Computed values

crystal; space group; case; theory; remark; result
MgO5V2; Cmcm; +2.4% uniaxial strain parallel to [001]; vdW-DF-cx; -; net magnetic moment μ 0.25 μB/atom
ordered Li2HfSe2.5S0.5; Pm; -; PET-OMat-S (machine-learned potential); -; "G_VRH 18.07 GPa; Young's modulus E in the Hill approximation 46.35 GPa; Hill-averaged Poisson ratio 0.283; longitudinal acoustic velocity (polycrystalline average) 3.302 km/s; polycrystalline shear wave velocity 1.817 km/s; Θ_D (elastic) 220.2 K"
In2S3; Cc; -3% uniaxial strain parallel to [010]; GGA-PBEsol; -; electron band mass 0.20 m_0
C6H21GaN3P; Cc; -; r2SCAN+D3(BJ); -; theoretical smallest direct gap 5.073 eV
Se8W2Zr; P-3m1; -; mTASK; -; directionally averaged hole effective mass (harmonic mean) 0.633 m_0
Ag3Co6Ru; P3m1; -; MACE-MPA-0 (machine-learned potential); -; volume 13.5 Å3/atom
AsLaO3; R3m; -; MACE-MPA-0 (machine-learned potential); -; ΔE_f -2.53 eV per atom
BrF2Rb; R-3m; -; r²SCAN; -; C44 -1.41 GPa
Al2C3Hf5; R-3m; -; GGA-PBEsol; -; DOS near E_F (about ±0.2 eV) 0.241 states/eV per atom
Hg2MgSeTe2; Immm; lattice parameters set to MgCd2SeTe2 values; GGA-PBEsol; -; "⟨d_NN⟩ 2.867 angstrom; average distance from the Hg site to its 6 nearest neighbors 2.943 angstrom"
Hf3PtSe7Te; P3m1; -; HSE; doubtful: it includes the strain energy of another functional's geometry; ΔE_f -1.26 eV per atom
ordered In0.5Al0.5P0.75Sb0.25; Cm; -; GGA-PBEsol; -; electron band mass 0.13 m_0
ordered CdS0.5Se0.25Te0.25; C2; -; Stillinger-Weber (force field); -; volume 27.7 Å3/atom
C8H10FNO; P-1; -; GW (G0W0@r2SCAN); -; theoretical smallest direct gap 5.665 eV
Ti6Ge2Pt; P-62m; -; PET-MAD-S 1.6 (machine-learned potential); -; "G_VRH 62.74 GPa; Young's modulus E in the Hill approximation 162.2 GPa; C11 219.8 GPa; C12 88.72 GPa; C13 103.5 GPa; C33 155.3 GPa"
PbMgS2; P3m1; -; GGA-PBEsol; -; electron band mass 0.47 m_0